DFT results

r2SCAN+rVV10 gives hexagonal Re (0001) on top of hexagonal BaNiO3 (10-10) a shortest film–substrate distance of 1.82 Å and an interfacial dipole of 2.37 eV.